Calculated properties

* monoclinic PdCoSb4 (P2/m): DFT (r2SCAN) unscreened plasma frequency 3.64 eV, root-mean-square Fermi velocity 6.62 ×10⁵ m/s, ρλ 25.9 ×10⁻¹⁶ Ω m², min. plasma freq. 2.59 eV, maximum plasma frequency 4.64 eV, ρλ along the most favorable axis 16.3 ×10⁻¹⁶ Ω m²
* ScZr2 (Cmcm): DFT (r2SCAN) scandium electric field gradient (Vzz) -1.48 ×10²¹ V/m², EFG asymmetry parameter η at the Sc site 0.97, magnitude of the Sc quadrupole coupling constant 7.85 MHz, highest nuclear quadrupole resonance frequency of scandium 1.51 MHz
* orthorhombic InPtLa2 (Cmcm): DFT (r2SCAN) bare Drude plasma energy 3.21 eV, lowest principal unscreened plasma frequency 2.54 eV, lowest plasmon frequency 11.58 eV, −Re(ε)/Im(ε) at a wavelength of 633 nm 0.29, percentage of solar radiation absorbed by an opaque slab 43 %, visible transmittance T_vis at a film thickness of 10 nm 34 %
* tetragonal Al5Rh2Zr (I4/mmm): DFT (r2SCAN) real part of the dielectric constant at a wavelength of 633 nm 3.9, dielectric loss factor ε″ at 633 nm wavelength 22